DFT results

C3BrN in P21/m, monoclinic by rev-vdW-DF2 => theoretical minimum direct band gap 3.428 eV
AgGaSTe in Ima2, orthorhombic, at 4.5 GPa by DFT-PBEsol => theoretical minimum direct band gap 0.422 eV
Zn3S2Se in P63mc, hexagonal, at 2 GPa by B3PW91 => theoretical minimum direct band gap 3.202 eV, median optical excitation energy 7.629 eV
C8H14O4 in P1, triclinic by DFT (LDA) (remark: doubtful: the cell may not be fully relaxed) => theoretical minimum direct band gap 5.029 eV
Al6Se5S in P3m1, trigonal, -3% biaxial strain in the (0001) plane by PBEsol+D3 => theoretical minimum direct band gap 2.408 eV
rhombohedral Lu6MoO12 in R-3 by PBEsol0 => theoretical minimum direct band gap 4.435 eV, Hill shear modulus 75.55 GPa, polycrystalline Young's modulus (Hill) 197.6 GPa, elastic modulus C11 265.3 GPa, elastic modulus C12 140.6 GPa, elastic modulus C13 106.4 GPa
Rb2SnCl4 in C2/m, monoclinic by WC => theoretical minimum direct band gap 2.722 eV
CaNbVO6 in Cm by hybrid DFT (HSE06) => theoretical minimum direct band gap 4.085 eV, median optical excitation energy 8.129 eV
BaBiCuTe3 in Cmcm, orthorhombic by hybrid DFT (HSE06) => theoretical minimum direct band gap 1.594 eV, median optical excitation energy 3.761 eV
YGaN2 in R-3m, rhombohedral by WC => theoretical minimum direct band gap 1.806 eV
TlGaF6 in R-3, rhombohedral by DFT (r2SCAN) => theoretical minimum direct band gap 3.655 eV
TiPt2S6 in R-3, rhombohedral by HSE06+D3 => theoretical minimum direct band gap 1.920 eV, hole conductivity effective mass (directional harmonic mean) 1.016 m₀
C5N4 in R3c by r2SCAN+D3(BJ) => theoretical minimum direct band gap 6.126 eV
orthorhombic AgCNS, +1% uniaxial strain along [001] by GW (G0W0@r2SCAN) => theoretical minimum direct band gap 3.892 eV
C10H14O4Pt in P-1, triclinic, at 3 GPa by DD-RSH-CAM => theoretical minimum direct band gap 5.037 eV
C10H10I4N2Pt in C2/m, monoclinic by HSE06+D3(BJ) => theoretical minimum direct band gap 1.446 eV
Cd2HgS3 in Cc, monoclinic by hybrid DFT (HSE06) => theoretical minimum direct band gap 1.381 eV
C3H7PO2 in P-1, at 1 GPa by DD-PBE0 => theoretical minimum direct band gap 7.450 eV
ordered K1.5Rb1.5H2Cl in C2, monoclinic by HISS => theoretical minimum direct band gap 5.209 eV, Hill shear modulus 9.18 GPa, polycrystalline Young's modulus (Hill) 22.64 GPa, ν_VRH 0.233, longitudinal sound speed in the polycrystalline material 3.466 km s⁻¹, polycrystalline transverse sound velocity 2.044 km s⁻¹
CdPb3S3Se in R3m, rhombohedral, on the lattice of MgPb3S3Se by hybrid DFT (HSE06) => theoretical minimum direct band gap 1.124 eV
K5CuP2 in R-3m, rhombohedral by sX-LDA => theoretical minimum direct band gap 1.224 eV
NaHCl2 in Pnnm, orthorhombic, +3% uniaxial strain along [010] by DD-PBE0 => theoretical minimum direct band gap 8.775 eV
Rb2CaF2I2 in I4/mmm by DD-r2SCANH => theoretical minimum direct band gap 6.710 eV
Cs2CuAuI6 in I4/mmm, tetragonal by hybrid DFT (HSE06) => theoretical minimum direct band gap 1.577 eV